Simulation summary

At the r2SCAN with the gap of HSE06, with independent particles level, TaTiPbTlS6 (#11) shows a film's extinction coefficient k at 248 nm of 1.86 and a film's refractive index n at 248 nm of 2.70.